Crystal  Space group  Case  experiment  Functional  Result
TiTaMo₄  Amm2, No. 38  uniaxial [001] strain of +2.4%, laterally clamped  -  r2SCAN  average DOS within approximately ±0.2 eV of the Fermi level 0.659 states/eV per atom
Cu3Au-type TaIr₃  -  -  -  r2SCAN  average DOS within approximately ±0.2 eV of the Fermi level 0.318 states/eV per atom; mean Fermi velocity ⟨vF⟩ 6.521 10⁵ m/s
NiAs-type RhBi  P63/mmc  -  -  PBEsol  average DOS within approximately ±0.2 eV of the Fermi level 0.672 states/eV per atom; mean Fermi velocity ⟨vF⟩ 6.208 10⁵ m/s
AuC₁₂  -  sheet  -  PBE  average DOS within approximately ±0.2 eV of the Fermi level 0.101 states/eV per atom
Ru3Pt  Pm-3m  on the lattice of Fe3Pt  -  LDA  average DOS within approximately ±0.2 eV of the Fermi level 0.824 states/eV per atom; mean Fermi velocity ⟨vF⟩ 6.928 10⁵ m/s
Hf₂Zr₂C₃N  R-3m, No. 166  +0.8% (10-10) biaxial strain  -  PBE  average DOS within approximately ±0.2 eV of the Fermi level 0.173 states/eV per atom; elastic strain energy 2.584 meV atom⁻¹; average in-plane stress (σxx + σyy)/2 (tensile > 0) 4.128 GPa
ZrTiSi2  Pmmm  at 3 GPa  -  LAK  average DOS within approximately ±0.2 eV of the Fermi level 0.451 states/eV per atom; mean Fermi velocity ⟨vF⟩ 5.180 10⁵ m/s
Si₂CGe  Pm, No. 6  at 1.5 GPa  -  GFN1-xTB (tight binding)  average DOS within approximately ±0.2 eV of the Fermi level 0.057 states/eV per atom
TlGaBi₂  P4/mmm, No. 123  -  -  LDA  average DOS within approximately ±0.2 eV of the Fermi level 0.483 states/eV per atom
ordered SnS₁.₅Se₀.₅  P3m1, No. 156  keeping the W₂S₃Se lattice  -  vdW-DF-C09  average DOS within approximately ±0.2 eV of the Fermi level 0.491 states/eV per atom
TiWN₂  P4/mmm, No. 123  -  -  PBEsol  average DOS within approximately ±0.2 eV of the Fermi level 0.503 states/eV per atom
WC-type NbN  P-6m2, No. 187  -  -  LAK  average DOS within approximately ±0.2 eV of the Fermi level 0.057 states/eV per atom
FeCo₃PtNi₃  P-4m2, No. 115  uniaxial strain ε = -0.8% along [001]  -  PBE  average DOS within approximately ±0.2 eV of the Fermi level 0.975 states/eV per atom; spin polarization P close to the Fermi level -61.44 %; maximum site-projected spin moment 2.679 Bohr magnetons
B2 CoFe  -  at 3 GPa  CoFe (Pm-3m) at ambient pressure: ordered moment = 2.9 μB (for Fe, ordered alloy, neutron diffraction and magnetometer)  LDA  average DOS within approximately ±0.2 eV of the Fermi level 0.938 states/eV per atom; mean Fermi velocity ⟨vF⟩ 3.108 10⁵ m/s; spin polarization P close to the Fermi level -65.62 %; maximum site-projected spin moment 2.515 Bohr magnetons
MoReS₂Se₂  Cm, No. 8  +3% biaxial strain in (100), no Poisson relaxation  -  optB88-vdW  average DOS within approximately ±0.2 eV of the Fermi level 0.523 states/eV per atom
Ti₂ZrMoC₄  C2/m, No. 12  -1.5% biaxial strain in (001), no Poisson relaxation  -  PBE  average DOS within approximately ±0.2 eV of the Fermi level 0.337 states/eV per atom; elastic strain energy 10.74 meV atom⁻¹; average in-plane stress (σxx + σyy)/2 (tensile > 0) -10.56 GPa